revTPSS gives As_{S} (next to 2 Nb and 1 W) in VW2NbS8 [Pmm2, no. 25] (As doping level: 12.5%) (remark: doubtful) a largest spin moment on one atom of 0.011 μB.
WC gives a (111)-oriented surface of L12 AuAg3 [Pm-3m, no. 221] (slab thickness = 7.2 Å) (remark: doubtful) a density of states within about 0.2 eV of the Fermi level of 0.494 states/eV per atom.
SevenNet-0 (machine-learned potential) predicts that Sr6SnGeO2 [P4/mmm, no. 123] has an energy of formation of -1.5 eV/atom.
PBEsol predicts that a (010)-oriented surface of MoMn [Cmmm, no. 65] (slab thickness = 4.2 Å) has a density of states within about 0.2 eV of the Fermi level of 1.422 states/eV per atom, a spin polarisation near the Fermi level of 3.71 % and a largest spin moment on one atom of 1.244 μB.
PBE+D3(BJ) gives Ca2Cd2SbAsI2 [Fmm2, no. 42] a highest zone-centre vibration of the computed cell of 234.5 cm⁻¹.
PET-OMAD-S+D3(BJ) (machine-learned potential) predicts that Zr2Sn2S5Se3 [Pm, no. 6] has a bulk modulus of 44 GPa.
PBE gives a (11-20)-oriented surface of K4ZnP2 [R-3m, no. 166] (slab thickness = 11.3 Å) a mean distance to the nearest neighbour of 2.784 Å, a distance between the film's outermost nuclei of 8.649 Å and a shortest distance between two atoms of 2.222 Å.
r2SCAN+D3(BJ) predicts that Tl_{Sr} in SrSnNCl [R3m, no. 160] (Tl doping level: 25%) has a computed widest gap near the Fermi level of 0.373 eV and a computed gap between filled and empty levels of 0.000 eV.
PBE predicts that S_{Se}× in Zn4S3Se [P3m1, no. 156] (32-atom host supercell, chemical potentials taken from the elemental phases) has a defect formation energy of -0.3 eV.
PBEsol predicts that NbSb2O3 [P4/mmm] has a density of 7.053 g/cm³, a mean distance to the nearest neighbour of 2.173 Å, a mean distance from Nb to its 4 nearest neighbours of 2.173 Å and a mean distance from Sb to its 4 nearest neighbours of 2.284 Å.
PBE predicts that a (10-10)-oriented surface of CoGe2 [P-3m1, no. 164] (slab thickness = 7.9 Å) has a surface energy of 0.7 J/m2.
r²SCAN gives a (11-20)-oriented surface of CsSbF6 [R-3, no. 148] (slab thickness = 7.6 Å) (remark: doubtful) an electron affinity of 3.6 eV.
PBEsol predicts that SnSiC2 [P3m1] has a lattice constant a of 3.326 Å and a lattice constant c of 16.38 Å.
optB86b-vdW predicts that the (100) surface of cotunnite (PbCl2) [Pnma] (15.1 Å film) (remark: doubtful: it includes the strain energy of another functional's geometry) has a surface energy of 0.6 J/m2.
r²SCAN predicts that v_{P}× (site 2 of 6) in InAl5P6 [P3m1, no. 156] (48-atom supercell) (remark: doubtful: the moment doesn't fit the electron count, so bands are partly filled on this k-mesh) has a net spin moment of the cell of 0.778 μB and a largest spin moment on one atom of 0.056 μB.
PET-OMat-S (machine-learned potential) predicts that FeCoNi2 [Pmm2, no. 25] has a volume of 11 Å³/atom.